Calculations on Hf3ZrO8 (Amm2) (on the lattice of Hf3TiO8) with HSE yield a calculated smallest direct gap of 6.278 eV.
With TPSS, we obtain for BaCaSn$_{2}$O$_{6}$ (Amm2) a calculated smallest direct gap of 1.871 eV.
Calculations on BaPbTiSnO$_{6}$ (P4$_{2}$/mmc) with HSE yield a calculated smallest direct gap of 4.035 eV.
Calculations on Sr$_{3}$AlAs$_{3}$ (Cmce) ([100] axis strained by -4.5%, remaining dimensions unchanged) with HSE06@PBE yield a calculated smallest direct gap of 1.627 eV.
Calculations on dimagnesium carbide (Fm$\bar{3}$m) (uniaxially strained by -2.4% along [001]) with GW (G0W0@PBE) yield a calculated smallest direct gap of 2.115 eV.
Calculations on Na$_{3}$BiSbCl$_{9}$ (P3m1) with HSE06@PBE yield a calculated smallest direct gap of 3.527 eV.
With GW (G0W0@PBE), we obtain for LiScS$_{2}$ (P3m1) (keeping the LiAlS$_{2}$ lattice) a calculated smallest direct gap of 4.183 eV.
With HSE06@PBE, we obtain for In$_{4}$Te$_{2}$SeS (Cm) a calculated smallest direct gap of 1.033 eV.
With HSE06@PBE, we obtain for Rb$_{5}$Cl$_{3}$Br$_{2}$ (Immm) (biaxially strained by +1% in the (001) plane, cell otherwise fixed) a calculated smallest direct gap of 5.646 eV.
Calculations on MnSiN2 (Pna21) (+3.6% biaxial strain in the (001) plane) with GGA-PBEsol yield a calculated smallest direct gap of 1.387 eV.
Calculations on Pb$_{2}$HfTiO$_{6}$ (P4/mmm) with HSE03 yield a calculated smallest direct gap of 2.611 eV.
Calculations on a 2D form of WMoS$_{4}$ (biaxial strain ε$_{∥}$ = +4%) with r²SCAN yield a calculated smallest direct gap of 1.408 eV.
With r²SCAN, we obtain for RbYOSe (Pmm2) (keeping the RbLaOSe lattice) a calculated smallest direct gap of 1.038 eV.
With mBJ, we obtain for Lu$_{2}$ScAlO$_{6}$ (I4/m) a calculated smallest direct gap of 5.603 eV.
With HSE, we obtain for Ba$_{2}$YPaO$_{6}$ (Fm$\bar{3}$m) a calculated smallest direct gap of 5.673 eV.
With revPBE+D3(BJ), we obtain for GaB$_{3}$N$_{3}$As (Pmm2) (keeping the GaB$_{3}$N$_{3}$P lattice) a calculated smallest direct gap of 0.624 eV.
Calculations on hexagonal lanthanum oxide (under biaxial strain of +0.75% in the (0001) plane) with HSE06@PBE yield a calculated smallest direct gap of 5.812 eV. As measured, La2O3 (C-form, Ia-3) has an optical gap of 5.6 eV (film, onset of strong absorption, UV absorption edge).
With DFT-LDA, we obtain for Y$_{2}$Sc$_{2}$GaN$_{5}$ (C2/m) a calculated smallest direct gap of 1.190 eV.
Calculations on hexagonal germanium dioxide with PBE0 yield a calculated smallest direct gap of 6.165 eV. Experimentally, GeO2 (P3221) has a band gap of 6.6 eV (hexagonal, quartz type).
With PBE+D3, we obtain for InGaO$_{3}$ (R3c) (uniaxially strained by +1.5% along [0001]) a calculated smallest direct gap of 1.741 eV. As measured, unstrained InGaO3 (β-Ga2O3 type, C2/m) has a band gap of 3.3 eV (approximate).
Calculations on SnSiO$_{4}$ (P2$_{1}$) (strained +0.75% in shear between [001] and [010]) with r²SCAN yield a calculated smallest direct gap of 3.808 eV.
Calculations on CaBe$_{2}$As$_{2}$ (P$\bar{3}$m1) with WC yield a calculated smallest direct gap of 1.330 eV.
Calculations on a 2D form of CdSeMoO$_{6}$ (biaxial strain ε$_{∥}$ = +1%) with GGA-PBEsol yield a calculated smallest direct gap of 3.452 eV.
With PBE0@PBE, we obtain for LaBrCl$_{2}$ (Pm) (uniaxially strained by -3% along [100]) a calculated smallest direct gap of 6.928 eV.